Calculated properties

intermediate 1 in the scission of the In-P bond of InP (cluster model In(OH)2(H2O)-PH2) by HBr in an aqueous medium (3 further explicit waters, etchant at 1 mol/L, its parts already together, a path on which the metal first binds the new group; at this point: with the bond whole and a new group other than water on the metal) was studied in B3LYP-D4/C-PCM, where its In-P bond distance (bond to the leaving group) equals 2.508 Å, its d(In–Br) of the new bond equals 2.598 Å and its entering group–reaction centre–leaving group bond angle equals 129 deg.

Within B3LYP-D4/C-PCM, the second transition-state structure for breaking the In-P bond between In(OH)2(H2O) and PH2 in an InP cluster model through acid hydrolysis by H3O⁺ in aqueous solution (2 further explicit waters, etchant at 1 mol/L, hydrolysis; at this point: In-P breaks) is found to have an In-P bond distance (bond to the leaving group) of 3.658 Å and an imaginary frequency magnitude of 53 cm^-1.